{"compound": "CdZn3S2Te2", "space_group": "Cmm2, #35", "system": "+1.5% [001] uniaxial strain", "method": "GGA-PBE", "electron effective mass m* [m_0]": 0.09}
{"compound": "Zr2PtNiSn2", "space_group": "R3m, #160", "method": "GGA-PBE", "electron effective mass m* [m_0]": 0.88}
{"compound": "CsPbClI2", "space_group": "Pmmm", "method": "GGA-PBEsol", "electron effective mass m* [m_0]": 0.75}
{"compound": "LaAlSc2O6", "space_group": "P-3m1, #164", "method": "DFT-LDA", "remark": "doubtful", "electron effective mass m* [m_0]": 0.89}
{"compound": "Ta2S5", "space_group": "Pmmn", "method": "GGA-PBE", "remark": "doubtful: it relaxed to a cell whose proportions differ from the given one's by over 8%", "electron effective mass m* [m_0]": 0.80}
{"compound": "ilmenite-type sodium niobium oxide", "method": "GGA-PBEsol", "remark": "doubtful", "electron effective mass m* [m_0]": 2.14}
{"compound": "ordered AlSe0.75S0.25", "space_group": "P3m1, #156", "method": "PBE+D3", "electron effective mass m* [m_0]": 0.76}
{"compound": "Ga2MoO6", "space_group": "P42/mnm, #136", "method": "GGA-PBE", "electron effective mass m* [m_0]": 0.62}
{"compound": "KLaSn2O6", "space_group": "P4/mmm, #123", "method": "PBE+D3(BJ)", "electron effective mass m* [m_0]": 0.19}
{"compound": "HfZrGe2O8", "space_group": "P422", "method": "GGA-PBEsol", "electron effective mass m* [m_0]": 1.23}
{"compound": "Ta3SbO10", "space_group": "Pmm2, #25", "method": "GGA-PBEsol", "electron effective mass m* [m_0]": 0.61}
{"compound": "Y3Sn6N11", "space_group": "P4bm, #100", "method": "r²SCAN", "electron effective mass m* [m_0]": 0.23}
{"compound": "GaAlO3", "space_group": "Pmn21, #31", "method": "DFT-LDA", "electron effective mass m* [m_0]": 0.39}
{"compound": "Pb4SSe2Te", "space_group": "Pm", "method": "MS2", "remark": "doubtful: the gap is so narrow that the bands may be inverted", "electron effective mass m* [m_0]": 0.21}
{"compound": "ordered AlP0.25As0.75", "space_group": "Pmm2, #25", "system": "biaxial ε∥ = +1.5%, (001) plane", "method": "RPBE", "remark": "doubtful", "electron effective mass m* [m_0]": 0.33}
{"compound": "delafossite CuInO2", "space_group": "R-3m", "method": "GGA-PBE", "electron effective mass m* [m_0]": 0.49}